Simulation summary

formula  space group  case  theory  remark  result
production of OH⁻ plus Co(OH) by dissociative attachment of a free electron to vapor-phase Co(OH)2  -  -  CCSD(T)//ωB97X-D3(BJ)  not checked against measurements  thermochemical threshold energy at 0 K 2.73 eV
lone molybdenum atom on a free-standing one-layer 1H-TaS2 membrane with one missing S atom in the top face  -  TS for passing through the sheet  rev-vdW-DF2  -  deformation energy of the sheet 3.57 eV
isolated slab with 10 metal-atom layers built from bulk P42/nmc Hf0.5Zr0.5O2 in the (100) orientation  -  indices based on a 3.6 × 3.6 × 5.2 Å unit cell, layered Hf/Zr ordering, bare surfaces  r²SCAN+rVV10  not checked against measurements; it may have no barrier to the lower form; only metastable  surface energy (mean of both faces) 1.90 J/m²; energy relative to the bulk monoclinic (P21/c) phase 535.1 meV per cation; energy above the lowest structure found for this film 61 meV per cation; magnitude of the difference between its faces' vacuum levels 0.00 eV
hydroxylated monoclinic HfO2(-111), with 2.3 terminal OH and 2.3 bridging OH per nm²  -  O atom (bonded to C and Si, and to Hf of the surface) of intact adsorbed SiMe3(OMe), coverage 0.76 per nm²  r²SCAN on r²SCAN+rVV10 geometries  at best metastable, as a reacted form is lower  Bader charge of O (ground state) -1.37 e; Bader charge of O (with the core hole, counting its charge) -0.80 e; adsorbate's gain of Bader electrons with the core hole (which overstates the charge transfer) 0.14
C  Fd-3m  Si on C's site, with the pure elements as reservoirs  rev-vdW-DF2 with HSE06 band edges  not checked against measurements  formation energy with Fermi level in mid gap 4.36 eV; most stable charge with Fermi level in mid gap 0.00 e
gas-phase dissociative electron attachment e⁻ + tBuNH2 → tBu⁻ + NH2  -  parent molecule: tert-butylamine  r²SCAN-D4//ωB97X-D3(BJ)  not checked against measurements  thermochemical threshold energy at 0 K 3.42 eV
the reaction CH3NH2* → CH3NH* + H* on Co/Si-terminated CoSi2(110)  -  -  r²SCAN+rVV10//rev-vdW-DF2  not checked against measurements  reaction energy (each species adsorbed separately) -0.50 eV
amorphous 3:1:2 indium-gallium-zinc oxide  -  In atom (bonded to 5 O; 3.95 Å from the defect) at interstitial H (charge -1; as a hydroxyl; nearest metals Ga at 2.5 Å, In at 2.8 Å, Zn at 2.8 Å, Zn at 3.2 Å and Ga at 3.3 Å)  r²SCAN  not checked against measurements; a learned potential made the glass; it may ionize in a larger cell; metals trap two of the electrons, and in HSE06 such forms are almost never as stable as charge +1; without the cell's charged background, about 0.2 eV higher per unit of positive charge; with the core hole its sign may differ  initial-state In 1s binding-energy shift (relative to its element's mean in the defect-free film) 0.39 eV; initial-state In 1s binding-energy shift (relative to the same atom without the defect) 0.19 eV
a-InZnO (In:Zn = 1:1)  -  In atom (bonded to 6 O; 3.39 Å from the defect) at an O vacancy (charge +2; the missing O was bonded to 1 In and 3 Zn; nearest metals Zn at 2.3 Å, Zn at 2.3 Å, Zn at 2.5 Å, In at 2.5 Å and Zn at 3.0 Å)  LAK on r²SCAN geometries  such values missed their lab check, which had only other elements; a learned potential made the glass  quadrupole coupling C_Q of ¹¹⁵In 226 MHz
clean (0001) facet of α-phase Al2O3  -  ordered monolayer of the phosphonic acid C12H11O3P (R-PO(OH)2 → RPO3H* + H*, R = biphenyl-4-yl, H* on a surface anion)  BEEF-vdW on rev-vdW-DF2 geometries  this kind of calculation missed its lab check; at one density or more, protons moved, so the layer isn't quite the equation's product; at one density or more, includes a rearrangement of the surface  packing density with the lowest energy per molecule (out of 2.56, 3.41 and 5.11) 2.56 molecules/nm²
GaN  -  Si(Ga)–V(Ga), charge -1, spin 1/2, about C1 symmetry, nucleus: Ga with 4 N at 1.92 to 1.95 Å, 1.93 Å from the atom with the most spin  r²SCAN on HSE06 geometries  the isotropic part lacks core polarization; in a test radical the isotropic part was over 25% off the all-electron value  isotropic ⁶⁹Ga hyperfine coupling a -97.4 MHz; axial ⁶⁹Ga hyperfine coupling b (A∥ = a + 2b) 3.15 MHz
isolated slab with 12 metal-atom layers built from bulk P21/c ZrO2 in the (-101) orientation  -  clean surface  r²SCAN+rVV10  this method missed its lab check  change from the bulk in the spacing between cation layers 1 and 2 (counted from the surface, mean of both faces) -12.3 %; change from the bulk in the spacing between cation layers 2 and 3 (counted from the surface, mean of both faces) -6.0 %; change from the bulk in the spacing between cation layers 3 and 4 (counted from the surface, mean of both faces) 1.8 %; change from the bulk in the spacing between cation layers 4 and 5 (counted from the surface, mean of both faces) -1.8 %; change from the bulk in the spacing between cation layers 5 and 6 (counted from the surface, mean of both faces) -0.5 %; change from the bulk in the spacing between cation layers 6 and 7 (counted from the surface, mean of both faces) 0.1 %
gas-phase reaction NbCl4(NH2) → NbCl4 + NH2  -  -  CCSD(T)//PBE0-D3(BJ)  not checked against measurements  bond dissociation enthalpy at 298 K 281.6 kJ/mol
the bcc Mo(110) / C40 TaSi2(0001) junction  -  listed from the bottom up, matched at 11:4 surface cells, strained by up to 2.2%, each crystal's close-packed rows turned from the last one's by 11°  r²SCAN  an idealized interface  interlayer spacing (between the lower Mo and the upper TaSi2) 2.29 Å; shortest Mo-Si distance (between the lower Mo and the upper TaSi2) 2.46 Å; shortest Mo-Ta distance (between the lower Mo and the upper TaSi2) 2.66 Å
β-Si3N4  P63/m  Si on N's site next to a vacancy of N, on the N site with 3 Si neighbours at a mean 1.73 Å and the N site with 3 Si neighbours at a mean 1.74 Å, net spin 0 μB at charge 0 and 1 μB at charge -1, in a metastable form at charge -1  DD-r²SCAN  one charge is never the lowest (negative U); from an extrapolated curve; such barriers missed their lab check, and real ones can be far lower  classical capture barrier from the configuration-coordinate curves (electron capture at charge 0) 1.45 eV
rutile TiO2  -  point defect F(O), charge +1, atom: Ti with 5 O at 1.84 to 1.94 Å and 1 F at 2.11 Å, 2.1 Å from the defect  PBEsol ΔSCF on r²SCAN geometries  such values missed their lab check, which had only other elements  core-level Ti 2p binding-energy shift (relative to the perfect crystal) -0.05 eV
amorphous Ga2O3  -  Ga atom (neighbours O at 1.88, 1.91, 1.93 and 2.09 Å; H at 1.69 Å; nearest metal Ga at 2.84 Å; 1.69 Å from the defect) at an O vacancy holding one H (charge 0; as H on metal; the missing O was bonded to 3 Ga; nearest metals Ga at 1.6 Å, Ga at 1.8 Å, Ga at 2.0 Å, Ga at 3.2 Å and Ga at 3.4 Å)  r²SCAN  a learned potential made the glass; this form is never the stable one in HSE06  net s spin on the atom (in its PAW sphere) 0.052 electrons; net p spin on the atom (in its PAW sphere) 0.050 electrons; net d spin on the atom (in its PAW sphere) 0.010 electrons
an O vacancy near the interface of monoclinic HfO2(001) on amorphous SiO2  -  4.6 Å into the amorphous SiO2 from interface 2, at a site bonded to 2 Si, Fermi level at the VBM of monoclinic HfO2, against O2 molecules  HISS  one site in one model; not converged with the cell's size; not checked against measurements  formation energy (charge +2) 1.20 eV
zinc-blende BP  F-43m  point defect Mo(B), q = +1, 2S = 2, no scattering by free electrons or holes  r²SCAN + T-matrix and Boltzmann transport  this method missed its lab check on dopants that give free carriers; leaves out scattering by the defect's spin or reorientation  lattice thermal conductivity at 300 K (1e17 defects/cm³) 467 W/(m K); lattice thermal conductivity at 300 K (1e18 defects/cm³) 433 W/(m K); lattice thermal conductivity at 300 K (1e19 defects/cm³) 310 W/(m K); lattice thermal conductivity at 300 K (1e20 defects/cm³) 127 W/(m K)
a-SiO2 with a surface OH coverage of 4.1 per nm²  -  reaction O-[C3H9Si]* + Ru(EtCp)2 → O-Ru(EtCp)* + [C3H9Si]EtCp (Ru(EtCp)2 = bis(ethylcyclopentadienyl)ruthenium) at a full inhibitor layer of (dimethylamino)trimethylsilane (bound by SiMe3(NMe2) + H* → SiC3H9* + C2H7N; 2.8 per nm²), 1.45 nm² periodic slab, gas held at 10 Pa  transition-state theory on HSE06-D3(BJ)//r²SCAN+rVV10  not checked against measurements; from a constrained structure, not a true saddle; one patch of a glass that a learned potential made; the slab has a lower form; with estimated vibrations  log10 of the rate constant of the reaction from the adsorbed state in s⁻¹ (250 °C) -38.6
clean TiSi2(001) with the C54 structure  -  reaction Mo(NtBu)2(NMe2)2 → Mo(NtBu)(NMe2)2* + NtBu* (Mo(NtBu)2(NMe2)2 = bis(tert-butylimido)bis(dimethylamido)molybdenum), 1.57 nm² periodic slab, gas held at 10 Pa  transition-state theory on optB88-vdW//r²SCAN+rVV10  r2SCAN+rVV10 missed its lab check on sticking probabilities; a lower path may exist; includes a rearrangement of the surface; other bonds change too; the adsorbed molecule has a nearly broken bond; the slab has a lower form; with estimated vibrations  log10 of the net rate per site in s⁻¹, ignoring competing reactions (150 °C) 4.2; log10 of the net rate per site in s⁻¹, ignoring competing reactions (250 °C) 4.1; log10 of the net rate per site in s⁻¹, ignoring competing reactions (350 °C) 4.1; log10 of the net rate per site in s⁻¹, ignoring competing reactions (450 °C) 4.0
gadolinium-doped zinc blende Ga0.75Sc0.25N, 8.33 at.% on the cation sublattice  -  no applied stress, one SQS realization with cell contents Ga32Sc12Gd4N48  LDA  not checked against measurements  lattice constant a 4.607 Å
amorphous 4:1:1 indium-gallium-zinc oxide  -  O atom (bonded to 2 In, 1 Ga and 1 Zn at 1.99 to 2.23 Å), undefected host, quenched structure no. 4  r²SCAN with semicore states  such values missed their lab check; a learned potential made the glass  quadrupole coupling C_Q of ¹⁷O 2.89 MHz
InGaZnO4 (amorphous, low density, 4.75 g/cm³)  -  Zn atom (bonded to 3 O; to 4 O without the defect; 2.26 Å from the defect) at an O vacancy (charge 0; the missing O was bonded to 1 In and 3 Zn; nearest metals Zn at 1.6 Å, In at 1.6 Å, Zn at 2.3 Å, Zn at 3.0 Å and Zn at 3.1 Å)  r²SCAN  such values missed their lab check; a learned potential made the glass; includes a lasting rearrangement of the glass; the sign means little, as η is near 1  quadrupole coupling C_Q of ⁶⁷Zn 41.0 MHz; field-gradient asymmetry η 0.90
gas-phase reaction CH3C(CH2)NCCH2 → CH3CCH2 + CH2CN  -  -  rev-vdW-DF2//PBE0-D3(BJ)  not checked against measurements  reaction enthalpy at 298 K 284.7 kJ/mol
aqueous reaction of OH⁻ and N(CH3)4⁺ with SiF3-N(SiH3)2 (a model cluster for Si3N4) that breaks the Si–N bond  -  3 additional explicit water molecules, 1 M preassociated etchant, associative pathway  ωB97M-V/C-PCM//B3LYP-D4  this method missed its lab check  Gibbs energy of the reactant complex relative to the separated reactants (25 °C) 31.2 kJ/mol; Gibbs energy of the intermediate relative to the separated reactants (adduct, 25 °C) -97.3 kJ/mol; Gibbs energy of the second transition state relative to the separated reactants (Si-N breaks and 2 H transfers, 25 °C) -9.4 kJ/mol; Gibbs energy of the product complex relative to the separated reactants (25 °C) -112.1 kJ/mol
clean InN (10-10) facet  -  reaction Mg (adatom) + In (top layer) → Mg (top layer) + In (adatom) (incorporation of an adatom), cell cross-section 1.61 nm² parallel to the surface  HSE06-D3(BJ)//r²SCAN+rVV10  not checked against measurements  incorporation energy (negative if favourable) -1.38 eV
clean Rh(111)  -  surface Rh atom (bonded to H and 9 Rh, and to Si of the adsorbate; 0.1 Å above the adsorbate-free surface's top heavy atom; one of 3 alike) beside the adsorbed product of the step SiH3* → SiH2* + H* (earlier: SiH4 dissociates at its bond to H), adsorption density 1.01 nm⁻²  r²SCAN+rVV10  two H had left the Si atom beforehand, which the equation doesn't show; the product may have lower forms  bond length Rh-H 1.80 Å; shortest bond length Rh-Rh 2.68 Å; longest bond length Rh-Rh 2.76 Å; bond length Rh-Si (to the adsorbate) 2.29 Å
gaseous C2F3  -  name: trifluorovinyl radical  ωB97X-D3(BJ)  -  zero-point energy 0.466 eV; lowest harmonic wavenumber 212 cm-1; highest harmonic wavenumber 1883 cm-1
a Ga vacancy with added H near the interface of amorphous Al2O3 on amorphous InGa3Zn2O8  -  2.2 Å into the amorphous InGa3Zn2O8 from interface 1  HSE06  one site in one model; includes a wider rearrangement of the stack; not checked against measurements  binding energy (positive if bound) relative to interstitial H 5.5 Å into the amorphous InGa3Zn2O8 (Fermi level at mid-gap of amorphous InGa3Zn2O8) 0.24 eV
Ge  -  point defect Ni(Ge)  r²SCAN with HSE06 band edges  an unsure finite-size correction; unreliable, as a larger cell changes the relaxation energy greatly; this method missed its lab check on levels  mean phonon energy (electron capture at charge 0) 22 meV
Si  -  point defect Sc(Si), net magnetization 0 μB (q = +1), 1 μB (q = 0), metastable geometry for q = 0  r²SCAN  it has rearranged away from the named sites; other motions may carry the capture; such barriers missed their lab check, and real ones can be far lower  Marcus capture barrier (electron capture at charge +1) 0.62 eV